Compound; Space group; Functional; Plasma energy ħω_p [eV]; r.m.s. band velocity at the Fermi level [×10⁶ m/s]; Logarithmic moment ωln of the Eliashberg function [meV]; ħω̄_2 [meV]; Eliashberg function moment 2∫ω α²F(ω) dω [meV²]; Energy below which phonons contribute 50% of the EPC constant λ [meV]
tetragonal YZnSn2; P4/nmm, #129; PBEsol+SOC; 4.9; 0.72; 6.0; 11; 84; 7.2